DFT results

CuInGeS4 in I-4 by r2SCAN (remark: without LO-TO splitting) => highest Γ-point phonon frequency 382 cm^-1
orthorhombic Ta-Nb-Cr-Mo compound TaNb₂Cr₂Mo in Cmmm, under biaxial strain of +2.4% in the (010) plane by HSE06 (remark: without LO-TO splitting) => highest Γ-point phonon frequency 250 cm^-1
SrTiP2O8 in C2/m by MACE-MPA-0 (machine-learned potential) => formation enthalpy -2.89 eV per atom
orthorhombic PbSn₂SiO₈ in Imm2 by PET-MAD-S 1.6 (machine-learned potential) => bulk modulus B0 198 GPa